I4/m Nb21S8(110) on C2/m As2Te3(201)
functional: r2SCAN+rVV10
remark: this method failed a lab check: work of separation
work of separation W_sep: 2.96 J m-2

Pd2Pt3Cu2 [C2/m]
functional: r2SCAN
asymmetry parameter η of the Pd EFG tensor: 0.49